Calculated properties

Tersoff (force field) gives cubic carbon (C) (space group No. 227) (uniaxially strained by +4.5% along [001]) a strain energy of 36.29 meV per atom and a σ (uniaxial, tension positive) of 44.80 GPa.

PET-OMAD-S (machine-learned potential) predicts that BaTiO3 (space group Amm2) (+2% biaxial strain in the (100) plane, other dimensions held) has a strain energy of 6.361 meV per atom and a mean in-plane normal stress in the tension-positive convention of 3.745 GPa.

PET-OMAD-S (machine-learned potential) predicts that tetragonal AlC$_2$MgNi$_6$ (space group No. 123) ((001)-plane biaxial strain: +3%, cell clamped out of plane) has a strain energy of 25.26 meV per atom and a mean in-plane normal stress in the tension-positive convention of 11.84 GPa.

Stillinger-Weber (force field) gives CdZnSeTe (space group P3m1) (-3% uniaxial strain along [1-100]) a strain energy of 5.451 meV per atom and a σ (uniaxial, tension positive) of -2.093 GPa.

GGA-PBE predicts that antifluorite dilithium selenide ((110)-plane biaxial strain: +1.5%, cell clamped out of plane) has a strain energy of 1.843 meV per atom and a mean in-plane normal stress in the tension-positive convention of 1.195 GPa.

SevenNet-l3i5+D3(BJ) (machine-learned potential) gives trigonal HfS$_2$Se$_2$Sn (space group No. 156) (uniaxially strained by -2.25% along [11$\bar{2}$0]) a strain energy of 3.589 meV per atom and a σ (uniaxial, tension positive) of -2.166 GPa.

rigid-ion Morse (force field) predicts that h-magnesium monoxide (biaxially strained by -2.4% in the (11$\bar{2}$0) plane) has a strain energy of 5.666 meV per atom and a mean in-plane normal stress in the tension-positive convention of -3.317 GPa.

GGA-PBE gives cubic FHfN (space group No. 216) (uniaxially strained by -1.2% along [111]) a strain energy of 0.504 meV per atom and a σ (uniaxial, tension positive) of -1.147 GPa.

r²SCAN predicts that chalcopyrite beryllium silicon nitride (space group No. 122) (uniaxially strained by -1.2% along [001]) has a strain energy of 1.179 meV per atom and a σ (uniaxial, tension positive) of -3.864 GPa.

GFN1-xTB (tight binding) gives rhombohedral C$_3$Si$_2$ (space group No. 160) (biaxially strained by -3% in the (11$\bar{2}$0) plane) a strain energy of 29.79 meV per atom and a mean in-plane normal stress in the tension-positive convention of -16.12 GPa.

r²SCAN gives orthorhombic GeO$_4$Si (space group No. 65) (shear strain of +2.25% between the [001] and [100] directions) a strain energy of 3.120 meV per atom and a tangential stress of 5.211 GPa.

PET-OMat-S (machine-learned potential) predicts that HfZr3O8 (space group P-4m2) (+3% biaxial strain in the (001) plane, other dimensions held) has a strain energy of 33.74 meV per atom and a mean in-plane normal stress in the tension-positive convention of 14.61 GPa.